Q: What does rev-vdW-DF2 give for SiH3Cl adsorbed on Si-terminated tetragonal WSi2(112) precovered with 4.0 N(CH3)2 per nm² (1.24 nm² cell)?
A: The internal Si-H bond length of the adsorbate is 1.49 Å and the internal Si-Cl bond length of the adsorbate is 2.07 Å.

Q: What does rev-vdW-DF2 give for SiH3Cl adsorbed on Si-terminated CoSi2(111) precovered with 2.7 Me-amd per nm² (1.49 nm² cell, Me-amd: N,N'-dimethylacetamidinate) (remark: the layer has a lower arrangement that the search missed)?
A: The internal Si-H bond length of the adsorbate is 1.48 Å and the internal Si-Cl bond length of the adsorbate is 2.14 Å.